Computed values

With HSE06, we obtain for oxygen vacancy near the HfO2/GaN(0001) interface (interface 2, GaN (000-1) (N face)/amorphous HfO2, d = 1.5 Å into the HfO2, site bonded to 3 Hf atoms) (remark: one site in one model; one charge is only metastable; the glass itself may hold the carrier; the defect moves or rebonds away from this site; this method missed its lab check; includes rebonding) a vertical transition level relative to the valence band maximum of GaN, q = -1 → 0 of 2.80 eV, a lattice relaxation energy following the vertical -1 → 0 transition of 1.09 eV and a total mass-weighted displacement, 0/-1 of 14.0 amu^½ Å. With transition-state theory on rev-vdW-DF2//r²SCAN+rVV10, we obtain for the etch step (*Ge)(*GeH)2GeH + NF2(g) → (*Ge)(*GeH)2Ge• + NHF2(g) (NF2• taking H) on (110)-oriented germanium in which every top surface atom carries one H atom (in-plane cell area of 1.36 nm²) (remark: r2SCAN+rVV10 missed its lab check on barriers; semilocal DFT tends to lower or remove radicals' barriers) a log10 of the rate of passage through the TS in s⁻¹ per free site from the gas-phase reactant at 1 Torr and 25 °C of 3.2, a log10 of the rate of passage through the TS in s⁻¹ per free site from the gas-phase reactant at 1 Torr and 250 °C of 2.9 and a log10 of the rate of passage through the TS in s⁻¹ per free site from the gas-phase reactant at 1 Torr and 600 °C of 3.0. Calculations on V_O near the interfaces of SiO2 on polar-terminated Al0.25Ga0.75N (1.0 Å deep in a-SiO2 beyond interface no. 1 (metal-polar Al0.25Ga0.75N(0001))) with r2SCAN (remark: one site in one model; one charge is only metastable; the same calculation in HSE06 missed its lab check) yield a 0/-2 trap level above the Al0.25Ga0.75N valence band edge of 3.35 eV. With r2SCAN, we obtain for the H-vacancy pair (H_i–V_O) in monoclinic hafnium oxide (O site type: 3 × Hf at mean 2.08 Å, spin polarization 1 μB at q = 0 and 0 μB at q = -1, metastable minimum used for q = -1) (remark: one charge is never the lowest (negative U); such values missed their lab check) a Franck–Condon relaxation energy in charge state 0 after a vertical transition from charge state -1 of 1.64 eV. Calculations on Rh(EtCp)(cod) adsorbed on Rh(111) precovered with 5.7 CO per nm² (1.57 nm² cell, cod: 1,5-cyclooctadiene) with RPBE//rev-vdW-DF2 (remark: the same calculation in rev-vdW-DF2 missed its lab check on clean surfaces) yield an adsorption energy (negative values indicate binding) of 0.02 eV and a ΔΔE_ads vs. clean surface (positive = weaker binding) of -0.36 eV. Calculations on the pre-reaction complex of the gas-phase protolysis WO(NH2)2Cl2 + NH3 → WO(NH2)3Cl + HCl (S = 0) with ωB97X-D3(BJ) yield an entropy relative to the separated reactants at 298 K and 1 bar of -139.4 J/(mol K) and a total Hirshfeld charge of the reactant 1 fragment of -0.26 e. With HSE06, we obtain for a near-interface V_Ga at SiO2/GaN(1-100) (3.4 Å inside the GaN layer from interface no. 2, 4-fold N coordination) (remark: one site in one model; a metastable level; the defect moves or rebonds away from this site; a broken-symmetry spin state; this method missed its lab check; includes rebonding) a vertical transition level relative to the valence band maximum of GaN, q = +2 → +1 of 2.77 eV, a lattice relaxation energy following the vertical +2 → +1 transition of 1.67 eV and a total mass-weighted displacement, +2/+1 of 14.4 amu^½ Å. With ωB97M-V/SMD//B3LYP-D4 with no outer waters, we obtain for aqueous-phase [Zr(C4H4O6)(OH)(H2O)4]+ (distorted pentagonal bipyramidal, singlet, ligand bound by 1 alcohol O and 1 carboxyl O, protonated at alcohol O and carboxyl O; ligand, in any protonation state: L-tartrate) a highest occupied orbital eigenvalue ε_H of -10.006 eV, a lowest virtual orbital energy ε_L (possibly a diffuse state) of 0.469 eV, a solvation energy from a continuum solvent model of -493.9 kJ mol⁻¹ and an electric dipole moment with respect to the center of mass of 25.11 D. With RPBE//rev-vdW-DF2, we obtain for the reaction Al(CH3)2(Cp)* → Al(CH3)(Cp)* + CH3* on Al-terminated Ni2Al3(10-11) a transition-state energy relative to the gas-phase reactant of -0.21 eV. With r²SCAN+rVV10, we obtain for AlN (wurtzite), Li content 2.08% and Hf content 4.17% of cation sites (zero stress, single Al45Hf2LiN48 SQS, lowest-energy unconstrained switching path found, 48 f.u. reversed) (remark: not checked against measurements) an energy barrier to polarisation reversal, ΔE_b of 80.5 meV per formula unit. Calculations on the gas-phase ion-pair formation e⁻ + CoCp(NH3) → CoCp⁻ + NH3⁺ + e⁻ with CCSD(T)//ωB97X-D3(BJ) (remark: not checked against measurements; some of this molecule's thresholds have a large triples correction; a structure keeps a stray imaginary mode) yield a thermodynamic threshold energy at 0 K of 10.77 eV. With rev-vdW-DF2, we obtain for surface step Mo((CH3)3CN)2(NH3)* → Mo((CH3)3CN)2* + NH3*, β-Mo2N(001), Mo/N termination a TS Mo···N distance (bond cleavage) of 2.97 Å, an imaginary frequency of the transition state (magnitude, rigid slab) of 147 cm-1, a q_Bader(ads) at the TS of -0.80 e and a ZPE correction to E_a,fwd of -0.07 eV. With rev-vdW-DF2//r²SCAN+rVV10, we obtain for the reaction F(g) → F(surface) on initially bare cubic TaN(100), after adsorbing 5.2 F per nm² (0.77 nm² cell) (remark: not checked against measurements; r2SCAN+rVV10's magnetism here may be an artefact; the starting surface has a lower form) an average reaction energy from zero to this coverage of -5.71 eV. Calculations on the band of the antisymmetric Si-O stretch of O bonded to C and Si (mixed with the O-C stretch of CH3 bonded to O; one mode per cell) at the reacting site after the step O-H* + SiPh(OMe)3 → O-SiPh(OMe)2* + MeOH on α-cristobalite SiO2(101) with a single-silanol density of 4.9 nm⁻² (simulation cell of 1.6 nm²) with rev-vdW-DF2 (remark: not checked against measurements; the product may have lower forms) yield an IR band intensity per simulation cell (electric field along the surface normal) of 2.7 km/mol. With r²SCAN+rVV10, we obtain for Ta-doped Rh(111)/bilayer graphene coincidence interface (1 solute atom/0.81 nm², supercell matching 13:16 surface cells, rotation θ = 13.9°, ε(graphene) = -1.6%, -1.6%) (remark: the same calculation in r2SCAN missed its lab check; an idealized interface, with no sites tried inside the graphene; the host has moments that may be an artifact) a solute-induced change in the work of separation per solute atom in the Rice-Wang model, solute on the Rh side after fracture (negative = embrittling) of 0.05 eV and a work of separation with solute minus that without, per area (solute on the Rh side of the fracture) of 0.01 J/m². With r²SCAN+rVV10//rev-vdW-DF2, we obtain for the surface reaction HfF4* + SiH3* → HfF3* + SiH3F* on the Si-terminated HfSi(210) surface (axes b < c < a) (remark: this method puts whole depositions too far uphill) a Δ_rE for separately adsorbed species of 0.78 eV. Calculations on Co (P63/mmc) (in tension along [0001], other stresses relaxed) with PBEsol (remark: past the first instability in PBEsol) yield a true tensile stress at 27.5% strain of 40.7 GPa, a true tensile stress at 30% strain of 40.4 GPa, a true tensile stress at 32.5% strain of 40.0 GPa and a true tensile stress at 35% strain of 39.3 GPa. With r²SCAN+rVV10, we obtain for the reaction Si2H6(g) → SiH3* + SiH3* (dissociative adsorption; SiH3 goes to the Al adatom and SiH3 to the Al rest atom) at an adatom and the nearest rest atom (bare Al and bare Al) on bare AlN(0001) with a (2×2) Al adatom reconstruction (simulation cell of area 1.00 nm²) (remark: not checked against measurements) a ΔE_ads of the pre-reaction complex (negative when bound) of -0.95 eV. With r²SCAN+rVV10 on rescaled rev-vdW-DF2 geometries, we obtain for inward diffusion of O at the Si-terminated (021) face of the C49 phase of TiSi2 (axes a < c < b, the most weakly bound atom of an adsorbed layer of 9.8 O atoms/nm² (8 per cell), with the others left on the surface, from its most stable site on the surface to that up to 2.37 Å deep) (remark: not checked against measurements; the real surface would probably be partly covered by its own adatoms; the layer reconstructs the surface, and other reconstructions may be lower; the highest saddle may be that of a move along the surface; not the effective barrier, as the route passes a lower minimum that would trap the atom) an energy of the saddle point relative to the starting site, without zero-point energy of 0.94 eV. With r²SCAN+rVV10, we obtain for the etch step CHF3(g) → CHF (on 1 N) + 2 F (each on 1 Si), with the surface's Si-N parted, and Si-N and Si-N formed (CHF3 breaking its C-F bond) on bare (0001) surface of β-Si3N4 (in-plane cell area of 1.50 nm²) (remark: the surface is metastable, as it has a lower form) a zero-point correction to the activation barrier (from the start of the path) of -0.05 eV, a ΔZPE (separated reactants → TS) of -0.03 eV and a ΔZPE_rxn (separated reactants → product) of 0.00 eV. Calculations on the reaction Ru(C6H6)* → Ru(cyclo[CCHCHCHCHCH])* + H* on Al/Ru-terminated RuAl(110) with rev-vdW-DF2 (remark: this method missed its lab check) yield an activation energy from the adsorbed reactant of 0.88 eV. Calculations on As_Pt at the unstable stacking fault along the 1/6[11-2] slip path on (111) in platinum (Fm-3m, cubic) with RPBE on r²SCAN geometries (remark: not checked against measurements) yield a segregation energy at the site closest to the fault plane (negative = bound) of -0.159 eV. With PBE0-D3(BJ)/SMD//B3LYP-D4, we obtain for the rupture of the Hf–O linkage of HfF3–OSi(OH)3 (a molecular model of hafnium silicate) on reaction with HF in water (explicit solvation by 3 further H2O, 1 mol dm⁻³ etchant, mechanism in which the metal first coordinates the new ligand) (remark: this method missed its lab check; in ωB97M-V/SMD it lies below a neighboring minimum, so is no barrier from that side; includes the metal's uptake of water; the metal may hold too few waters; forms with a further bridge, which can be much lower, were left out) a G_rel of the 2nd TS (H transfer, 25 °C, reference: reactants at infinite separation) of -75.4 kJ mol⁻¹. Calculations on the O knock-on in magnesium oxide (Fm-3m, cubic) (with 6 Mg neighbours, 184 atoms per supercell, T = 0 K) with r²SCAN molecular dynamics (remark: this method missed its lab check in oxides) yield a mean TDE (threshold displacement energy) for any persistent damage, from 6 random directions of 39.4 eV, an E_d,min for any persistent damage (lowest of 10 recoil directions) of 19.7 eV, a ⟨E_d⟩ (Frenkel pair, not necessarily of the recoiling atom), 6 random directions of 39.4 eV and a lowest threshold displacement energy for a Frenkel pair, not necessarily of the struck atom, of 10 directions tried of 19.7 eV. With rev-vdW-DF2, we obtain for the splitting of surface-bound Ta(CH3)3Cl2 into adsorbed Ta(CH2)(CH3)2Cl2 and one hydrogen adatom on the aluminum-terminated (110) face of Al3Ta precovered with 17.9 tantalum atoms per square nanometer (A = 1.4 nm²) (remark: this method missed its lab check on clean surfaces' barriers; it may split as it lands) an activation energy from the adsorbed reactant of 0.26 eV. With transition-state theory on ωB97M-V//r²SCAN+rVV10, we obtain for the ligand transfer O* + SiF4 → O-SiF3* + F*, which hands F to a top Zn atom (originally bonded to 3 O) on adsorbate-free wurtzite ZnO(10-10) (cell area 1.34 nm²) (remark: not checked against measurements; a higher saddle may lie on the way; the saddle covers only a later part of the step) a log10 of the rate constant (s⁻¹) from the adsorbed state at 150 °C of 7.5, a log10 of the rate constant (s⁻¹) from the adsorbed state at 250 °C of 8.6 and a log10 of the rate constant (s⁻¹) from the adsorbed state at 350 °C of 9.3. With PBE0-D3(BJ)//ωB97X-D3(BJ), we obtain for the entrance-channel complex of the gas-phase NbI5 + Al(C2H5)3 → Nb(C2H5)I4 + Al(C2H5)2I exchange reaction (S = 0) (remark: not checked against measurements) an enthalpy change from the free reactants at 298 K of -46.7 kJ mol⁻¹. With RPBE ΔSCF on r²SCAN+rVV10 geometries, we obtain for a Zn atom (in CH3Zn; bonded to C, and to 3 Mo of the surface) of reacted ZnMe2 (split into CH3Zn (on Mo) and CH3 (on Mo)) on clean (110) surface of molybdenum (θ = 0.89 nm⁻²) (remark: not checked against measurements; other products may be lower) a core-level Zn 2p3/2 binding-energy shift (relative to Zn bonded to 2 C in gaseous ZnMe2, after adding the adsorbate-free surface's work function) of -3.17 eV. Calculations on an O atom (bonded to 3 In and 1 Ga; to 2 In and 1 Ga without the defect; 3.01 Å from the defect) at an O vacancy holding two H (charge 0; as two H on metals; the missing O was bonded to 2 In and 2 Ga; nearest metals Ga at 2.0 Å, Ga at 2.0 Å, In at 2.6 Å, In at 2.6 Å and Ga at 3.5 Å) in amorphous In-Ga oxide (In:Ga = 2:1) with r2SCAN (remark: such values missed their lab check; a learned potential made the glass) yield a ¹⁷O QCC (C_Q) of 3.87 MHz and a quadrupolar asymmetry parameter η_Q of 0.17. Calculations on the reaction Ti(cyclo[CCHCHCHCHCH])(C6H6)* → Ti(C6H6)* + cyclo[CCHCHCHCHCH]* on Si-terminated TiSi(210) (axes b < c < a) with r²SCAN+rVV10//rev-vdW-DF2 (remark: the same calculation in rev-vdW-DF2 missed its lab check; an adsorbate's ring lies on the surface, and has nearly left its metal; the saddle has no imaginary mode on a rigid slab) yield an activation energy from the adsorbed reactant of 0.35 eV. Calculations on a 6-layer stack of BN in Ab Bc Ca Ab Bc Ab stacking (sites lettered from the bottom, anions in capitals) with HSE06-D3(BJ) on r²SCAN+rVV10 geometries (remark: not checked against measurements) yield a potential step ΔV (upper minus lower vacuum) of 354.6 mV and a P_2D (out of plane, positive upward) of 3.14 pC/m. Calculations on Ge diffusing interstitially in ditungsten carbide (P-31m, trigonal) with r2SCAN yield a Bader charge on Ge at the saddle point of -0.28 e, a local magnetic moment on Ge in the transition state of 0 Bohr magnetons, a relaxation volume at the saddle point of 16.8 Å^3, a minimum Ge-W distance at the transition state of 2.28 Å and a minimum Ge-C distance at the transition state of 2.75 Å.